formula, space group, theory, elastic constant C13 [GPa], elastic constant C33 [GPa], elastic constant C44 [GPa], Poisson's ratio (Hill average), longitudinal speed of sound in a polycrystal [km/s], transverse speed of sound in a polycrystal [km/s]
YAu2, "I4/mmm, no. 139", LDA, 96.84, 244.4, 42.84, 0.340, 3.723, 1.835